DFT results

When Ca-deficient perovskite CaTiO3 with 1 Ca-site vacancy and 1 Ca-site Ti per 8 f.u. (lowest-energy ordering found, stress-free Pmm2 structure) is calculated with DD-PBE0 on r2SCAN+rVV10 geometries (remark: not checked against measurements), the calculated band gap is 3.8 eV.

We ran PBEsol + Kubo-Greenwood on randomly placed interstitial N atoms in CoSi (space group P2_13) (concentration of 12.0 per 100 host sites, no thermal vibrations, isotropic average) (remark: not checked against measurements; unreliable and perhaps mostly an artifact, as the method gives even the perfect crystal a sizable resistivity; the host has few or slow carriers, so it may be off severalfold; run without spin, though such a defect may be magnetic; not fully relaxed) and found that its residual resistivity is 342 μΩ cm and its residual resistivity per defect concentration is 29 μΩ cm per % of sites.

We ran HSE06-D3(BJ)//r2SCAN+rVV10 on the reaction SiH2Cl* + H* → SiH2* + HCl(g) (elimination from an adsorbed fragment; the group's Cl leaves with the other site's H, and its Si atom bonds to that site) at two neighbouring top atoms (C-SiH2Cl and C-H) on otherwise hydrogen-terminated 4H-SiC(000-1) surface (computational cell spanning 0.98 nm^2) (remark: not checked against measurements) and found that its reaction energy (to the separated products) is 2.91 eV, its reaction energy (to the adsorbed products, before desorption) is 2.56 eV and its desorption energy of the gaseous product is 0.35 eV.

We ran self-consistent HSE06 on r2SCAN+rVV10 geometries on a zero-bias junction of FE ZrO2(001) (Pca2_1) with N-terminated WN(0001) on both sides (single-domain slab with 8 cation planes, WN in the NiAs structure strained to fit it, atomically abrupt interfaces, polarization measured from the cubic fluorite structure) (remark: not checked against measurements; the electrode is strained by up to 6.8%; an electrode reconstructed; a hybrid is unreliable in the metal) and found that its out-of-plane electric field in the film (negative if it opposes the polarization) is 10.0 MV/cm.

We ran LDA on r2SCAN+rVV10 geometries on an O vacancy at the 180° domain wall on (110) in polar orthorhombic (Pca2₁) HfO2 (with the tetragonal pattern reversed and the polar layers in register, charge +2, defect at (0.25, 0.75, 0.25) of the non-polar parent's cell, 3-fold O site, one defect per 73 Å² of wall) (remark: not checked against measurements; uncorrected for its images' field, which can attract the wall) and found that its binding energy to the wall (positive if they attract) is 0.855 eV and its size of its energy difference between the two domains is 0.000 eV.

When iPr-amd adsorbed on Ni/Si-terminated NiSi(010) (axes b < a < c) (iPr-amd: N,N'-diisopropylacetamidinate) is calculated with r2SCAN+rVV10//rev-vdW-DF2 (remark: the same calculation in rev-vdW-DF2 missed its lab check), the formation energy (against CH4(g), NH3(g) and H2(g)) is 5.04 eV.

We ran PBEsol on HSE06 geometries on Ge on Si's site in beta-Si3N4 (space group P63/m) (charge -1, spin 1/2, about Cs symmetry, nucleus: Si with 4 N at 1.73 to 1.74 Å, 4.51 Å from the atom with the most spin) (remark: this charge is never the stable one; the isotropic part lacks core polarization) and found that its isotropic ²⁹Si hyperfine coupling a is -23.4 MHz and its axial ²⁹Si hyperfine coupling b (A∥ = a + 2b) is -0.75 MHz.

We ran r2SCAN+rVV10//rev-vdW-DF2 on the reaction CF3C(O)2CHC(CF3)O* → hfac* + O* on Ru(0001) (hfac: hexafluoroacetylacetonate) (remark: the same calculation in rev-vdW-DF2 missed its lab check) and found that its activation barrier from the adsorbed reactant is 0.35 eV.

When an O atom (bonded to 1 In and 2 Ga; 3.44 Å from the defect) at interstitial H (charge -1; as a hydroxyl; nearest metals Ga at 2.5 Å, In at 2.7 Å, Ga at 2.8 Å, In at 3.1 Å and Ga at 3.3 Å) in amorphous indium gallium oxide with an atomic In:Ga ratio of 1:1 is calculated with HSE06 on r2SCAN geometries (remark: such values missed their lab check; a learned potential made the glass; it may ionize in a larger cell; metals trap two of the electrons, and in HSE06 such forms are almost never as stable as charge +1; includes a lasting rearrangement of the glass), the quadrupole coupling C_Q of ¹⁷O is 5.03 MHz.

We ran HSE06-D3//r2SCAN+rVV10 on Ta(NMe2)5 adsorbed on Si(111), with one CH3 on each top Si atom (intact molecule, surface coverage 0.87 nm^-2) (remark: not checked against measurements) and found that its adsorption energy (negative if bound) is -0.65 eV.

When SiGe:In (F-43m, N_In = 2.2×10²⁰ cm⁻³, 0.926% of Ge sites) (ordered alloy, neutral dopants in a periodic supercell, undoped r2SCAN lattice parameters, -43m site symmetry) is calculated with DFT-r2SCAN (remark: not checked against measurements), the mean nearest-neighbor distance of In is 2.519 Å, the displacement of In from the lattice site is 0.00 Å and the mean nearest-neighbor distance of the replaced atom in the undoped host is 2.402 Å.

When an isolated neutral Co–Se atom pair (lowest-energy spin-unrestricted solution found) is calculated with scalar-relativistic r2SCAN, the expectation value of S² (2 Å apart) is 3.77.

When Mg at the Sn position in rutile SnO2 is calculated with DFT-HSE06 (remark: this charge state isn't settled), the distance from the Mg atom to its nearest neighbour, O (charge -1) is 2.02 Å, the displacement of the Mg atom from the lattice site (charge -1) is 0.12 Å, the distance from the Mg atom to its nearest neighbour, O (charge -2) is 2.08 Å and the displacement of the Mg atom from the lattice site (charge -2) is 0.00 Å.

When the bimolecular gas-phase exchange Al(CH3)2Cl + Si2H6 → AlH(CH3)Cl + CH3SiH2SiH3 is calculated with ωB97X-D3(BJ), the Al-H distance (new bond in the first product) is 1.58 Å, the Al-H Mayer bond order (new bond in the first product) is 0.95, the Hirshfeld charge on the Al in the first product is 0.55 e, the Si-C distance (new bond in the second product) is 1.88 Å, the Si-C Mayer bond order (new bond in the second product) is 1.11 and the Hirshfeld charge on the Si at the reaction site in the second product is 0.23 e.

When 2H-MoS2 (P63/mmc) substitutionally doped with tantalum to 3.7×10²⁰ cm⁻³ (2% of the molybdenum sites) (bulk layered compound, periodic impurities in the neutral charge state, lattice vectors from r2SCAN+rVV10 before doping, SOC off) is calculated with r2SCAN on r2SCAN+rVV10 geometries (remark: not checked against measurements), the Fermi level below the valence band edge (undoped host with as many holes in jellium) is 0.240 eV.

We ran harmonic transition-state theory on RPBE//rev-vdW-DF2 on the reaction AlH2(acac)* → AlH(acac)* + H* on Ni(111) (acac: acetylacetonate) (remark: a bond is so stretched that an adsorbate may be little more than its pieces; a pose with a barely broken bond is lower) and found that its log10 of the forward rate constant in s⁻¹ (200 °C) is 12.9, its log10 of the forward rate constant in s⁻¹ (300 °C) is 12.9 and its log10 of the forward rate constant in s⁻¹ (400 °C) is 12.9.

When the reaction Al(hfac)3* → Al vacancy + Al(hfac)3(g) at a top Al atom (originally bonded to 3 O and 3 F) on fluorine-passivated α-Al2O3(0001) with 15.3 fluorine atoms per nm² (in-plane supercell area: 1.37 nm2) is calculated with rev-vdW-DF2//r2SCAN+rVV10 (remark: not checked against measurements), the desorption energy of the etch product is 0.82 eV.

We ran HSE06 + Boltzmann transport with a constant mean free path on Ti2GeC MAX phase (space group P6_3/mmc) (at the r2SCAN equilibrium geometry) (remark: the same calculation in r2SCAN missed its lab check; a component's sign depends on the scattering that is assumed) and found that its ordinary weak-field Hall coefficient at 295 K (negative if electron-like) (field along a) is -1.66 ×10⁻¹⁰ m³/C, its ordinary weak-field Hall coefficient at 295 K (negative if electron-like) (field along c) is -1.88 ×10⁻¹⁰ m³/C and its ordinary weak-field Hall coefficient at 295 K (negative if electron-like) (averaged over directions) is -1.73 ×10⁻¹⁰ m³/C.

We ran ωB97M-V//ωB97X-D3(BJ) on the gas-phase dissociative ionization e⁻ + HfCl3(OiPr) → HfCl2(OiPr)⁺ + Cl + 2 e⁻ (remark: not checked against measurements) and found that its thermochemical threshold energy at 0 K is 12.28 eV.

We ran B2GP-PLYP-D3(BJ)//ωB97X-D3(BJ) on the gas-phase dissociation Nb(NtBu)Br2 → NbBr2 + NtBu (remark: not checked against measurements) and found that its bond dissociation energy at 0 K is 5.79 eV.

We ran DFT-r2SCAN on vacancy-mediated migration of Si in TiN (space group Fm-3m) (substitutional on the N site, paired with V_N) (remark: not checked against measurements; activation energies built on it missed their lab check) and found that its migration barrier (in all three dimensions) is 2.91 eV and its top of the highest hop in which the guest moves (above the lowest guest-vacancy pair) is 2.73 eV.

We ran scalar-relativistic ωB97M-V on an isolated neutral Be–Nb atom pair (lowest-lying state found, measured from the free-atom dissociation limit) (remark: not checked against measurements) and found that its interaction energy (0.1 Å apart) is 11191.3 eV, its interaction energy (0.125 Å apart) is 7714.5 eV, its interaction energy (0.15 Å apart) is 5573.8 eV, its interaction energy (0.2 Å apart) is 3246.2 eV, its interaction energy (0.25 Å apart) is 2107.6 eV and its interaction energy (0.3 Å apart) is 1445.9 eV.

When gas-phase BFI fragmenting into BF and atomic iodine is calculated with CCSD(T)//ωB97X-D3(BJ) (remark: not checked against measurements), the bond dissociation energy at 0 K is 1.10 eV.

We ran RPBE on rescaled r2SCAN geometries (VASP) on the Ag vacancy at the intrinsic stacking fault on (111) in Ag (space group Fm-3m) (remark: not checked against measurements) and found that its segregation energy (on the site nearest the fault plane, negative if bound) is -0.003 eV.